| compound | symmetry | case | functional | mean density of states in a window of roughly ±0.4 eV centred on E_F [states/eV per atom] |
|---|---|---|---|---|
| NiAs-type TiSe | P63/mmc | I substituting for Se, 1 in 18 | HSE | 0.452 |